Calculated properties

compound	system	functional	remark	change in the same atom's Si 2p binding energy on introducing the defect [eV]
structural model 2 of SiO2 on (001)-oriented Si	Si atom (bonded to 3 O at 1.61 to 1.65 Å and 1 Si at 2.49 Å; 1.2 Å from the defect's centre; 5.6 Å into the amorphous SiO2 from the interface) at an O vacancy (charge 0; 5.2 Å into the amorphous SiO2 from the interface) in a stack	r²SCAN ΔSCF on HSE06 geometries	atoms' shifts narrowly missed their lab check; one small model of the interface; the frozen core made Si's shifts 12% too large in test molecules	-0.66